Calculated properties

ωB97M-V//ωB97X-D3(BJ) predicts that the gas-phase dissociative electron attachment e⁻ + SbMe2(NEtMe) → SbMe2 + NEtMe⁻ (remark: not checked against measurements) has a thermochemical threshold at 0 K of 1.62 eV.
PBE0-D3(BJ)//ωB97X-D3(BJ) predicts that the gas-phase dissociative electron attachment e⁻ + Zr(NMe2)3(OSiH3) → Zr(NMe2)3 + SiH3O⁻ (remark: not checked against measurements) has a thermochemical threshold at 0 K of 2.62 eV.
CCSD(T)//ωB97X-D3(BJ) predicts that the gas-phase dissociative ionization e⁻ + AlMe2(CH2tBu) → AlMe(CH2tBu) + CH3⁺ + 2 e⁻ (remark: not checked against measurements) has a thermochemical threshold at 0 K of 13.33 eV.
PBE0-D3(BJ)//ωB97X-D3(BJ) predicts that the gas-phase dissociative electron attachment e⁻ + LaCp2Br → LaCpBr + Cp⁻ (remark: not checked against measurements) has a thermochemical threshold at 0 K of 2.55 eV.